{"formula": "amorphous indium gallium zinc oxide with an atomic ratio of In:Ga:Zn = 4:1:1", "case": "O atom (bonded to 4 In; 2.70 Å from the defect) at an O vacancy holding one H (charge +1; as H on metal; the missing O was bonded to 3 In and 1 Ga; nearest metals In at 2.2 Å, In at 2.2 Å, In at 2.3 Å, Ga at 2.4 Å and In at 3.1 Å)", "xc": "r²SCAN", "remark": "such values missed their lab check; a learned potential made the glass", "C_Q (e²qQ/h) of ¹⁷O [MHz]": -2.28, "asymmetry ηQ of the quadrupole coupling tensor": 0.51}
{"formula": "NiAl3", "sg": "Pnma", "xc": "optB88-vdW//rev-vdW-DF2", "formation enthalpy [eV per atom]": -0.43, "experimental value": "formation enthalpy = -0.39 eV/atom (orthorhombic, 298 K)"}